First-principles data

We ran rev-vdW-DF2 on an ordered monolayer of the thiol C8H18S (R-SH → RS* + ½ H2, R = octyl) on clean Rh(111) (4.02 molecules per nm², 1 per cell) (remark: this kind of calculation missed its lab check) and found that its monolayer thickness (top atom of the uncoated surface to top atom of the molecules, excluding H) is 9.0 Å.
When an ordered monolayer of the thiol C12H10S (R-SH → RS* + ½ H2, R = biphenyl-4-yl) on clean Cu(111) (3.64 molecules per nm², 1 per cell) is calculated with rev-vdW-DF2 (remark: this kind of calculation missed its lab check; without the metal adatoms that real thiolates bind), the monolayer thickness (top atom of the uncoated surface to top atom of the molecules, excluding H) is 8.6 Å.
We ran rev-vdW-DF2 on an ordered monolayer of the thiol C18H38S (R-SH → RS* + H*, R = octadecyl, H* on a surface anion) on clean TiO2 anatase (101) (2.58 molecules per nm², 1 per cell) (remark: this kind of calculation missed its lab check; protons moved, so the layer isn't quite the equation's product) and found that its monolayer thickness (top atom of the uncoated surface to top atom of the molecules, excluding H) is 12.0 Å.
When an ordered monolayer of the carboxylic acid C11H5F17O2 (R-COOH → RCOO* + H*, R = 1H,1H,2H,2H-perfluorodecyl, H* on a surface anion) on pristine (001) facet of monoclinic-phase HfO2 (2.53 molecules per nm², 2 per cell) is calculated with rev-vdW-DF2 (remark: this kind of calculation missed its lab check; includes a rearrangement of the surface), the monolayer thickness (top atom of the uncoated surface to top atom of the molecules, excluding H) is 11.5 Å.
When an ordered monolayer of the phosphonic acid C11H25O3P (R-PO(OH)2 → RPO3H* + H*, R = undecyl, H* on a surface anion) on bare α-Al2O3(0001) (3.41 molecules per nm², 2 per cell) is calculated with rev-vdW-DF2 (remark: this kind of calculation missed its lab check; protons moved, so the layer isn't quite the equation's product; includes a rearrangement of the surface), the monolayer thickness (top atom of the uncoated surface to top atom of the molecules, excluding H) is 12.3 Å.
We ran rev-vdW-DF2 on an ordered monolayer of the thiol C6H6S (R-SH → RS* + H*, R = phenyl, H* on a surface anion) on pristine (-111) facet of monoclinic-phase ZrO2 (2.25 molecules per nm², 1 per cell) (remark: this kind of calculation missed its lab check) and found that its monolayer thickness (top atom of the uncoated surface to top atom of the molecules, excluding H) is 3.5 Å.
We ran rev-vdW-DF2 on an ordered monolayer of the thiol C4H10S (R-SH → RS* + H*, R = butyl, H* on a surface anion) on bare (111) surface of Cu2O (3.23 molecules per nm², 1 per cell) (remark: this kind of calculation missed its lab check; a non-stoichiometric surface may be more stable; includes a rearrangement of the surface) and found that its monolayer thickness (top atom of the uncoated surface to top atom of the molecules, excluding H) is 4.7 Å.
When an ordered monolayer of the thiol C12H26S (R-SH → RS* + ½ H2, R = dodecyl) on bare Pt(111) (4.28 molecules per nm², 2 per cell) is calculated with rev-vdW-DF2 (remark: this kind of calculation missed its lab check), the monolayer thickness (top atom of the uncoated surface to top atom of the molecules, excluding H) is 13.7 Å.
We ran rev-vdW-DF2 on an ordered monolayer of the thiol C2H6S (R-SH → RS* + H*, R = ethyl, H* on a surface anion) on bare monoclinic WO3(001) (1.84 molecules per nm², 1 per cell) (remark: this kind of calculation missed its lab check; protons moved, so the layer isn't quite the equation's product) and found that its monolayer thickness (top atom of the uncoated surface to top atom of the molecules, excluding H) is 2.5 Å.
We ran rev-vdW-DF2 on an ordered monolayer of the thiol C4H10S (R-SH → RS* + ½ H2, R = butyl) on bare Au(111) (4.58 molecules per nm², 1 per cell) (remark: this kind of calculation missed its lab check; without the metal adatoms that real thiolates bind; without the herringbone reconstruction) and found that its monolayer thickness (top atom of the uncoated surface to top atom of the molecules, excluding H) is 6.0 Å.
When an ordered monolayer of the thiol C18H38S (R-SH → RS* + H*, R = octadecyl, H* on a surface anion) on bare rutile SnO2(110) (4.66 molecules per nm², 2 per cell) is calculated with rev-vdW-DF2 (remark: this kind of calculation missed its lab check; sensitive to the slab's thickness; the slab's gap closes, so charge may pass between its sides), the monolayer thickness (top atom of the uncoated surface to top atom of the molecules, excluding H) is 19.4 Å.
When an ordered monolayer of the silanetriol C18H40O3Si (O-H* + R-Si(OH)3 → O-Si(OH)2R* + H2O, R = octadecyl) on 4H-SiC(0001), with one OH on each top Si atom (4.88 molecules per nm², 2 per cell) is calculated with rev-vdW-DF2 (remark: this kind of calculation missed its lab check; on the hexagonally stacked one of this polytype's two terraces; the silanes aren't cross-linked), the monolayer thickness (top atom of the uncoated surface to top atom of the molecules, excluding H) is 22.3 Å.
When an ordered monolayer of the amine C8H19N (R-NH2 → RNH2*, R = octyl) on bare (100) surface of TiN (3.74 molecules per nm², 1 per cell) is calculated with rev-vdW-DF2 (remark: this kind of calculation missed its lab check), the monolayer thickness (top atom of the uncoated surface to top atom of the molecules, excluding H) is 8.2 Å.
When an ordered monolayer of the alkyne C8H6 (R-C≡CH → RCC* + ½ H2, R = phenyl) on clean Mo(110) (3.58 molecules per nm², 1 per cell) is calculated with rev-vdW-DF2 (remark: this kind of calculation missed its lab check), the monolayer thickness (top atom of the uncoated surface to top atom of the molecules, excluding H) is 5.3 Å.
We ran rev-vdW-DF2 on an ordered monolayer of the phosphonic acid C12H27O3P (R-PO(OH)2 → RPO3* + H2, R = dodecyl) on clean Co(0001) (3.17 molecules per nm², 1 per cell) (remark: this kind of calculation missed its lab check) and found that its monolayer thickness (top atom of the uncoated surface to top atom of the molecules, excluding H) is 11.5 Å.
We ran rev-vdW-DF2 on an ordered monolayer of the alkyne C10H18 (Si-H* + R-C≡CH → Si-CH=CHR*, R = octyl) on (111) face of Si with one Si–H bond per top-layer atom (5.21 molecules per nm², 2 per cell) (remark: this kind of calculation missed its lab check) and found that its monolayer thickness (top atom of the uncoated surface to top atom of the molecules, excluding H) is 10.6 Å.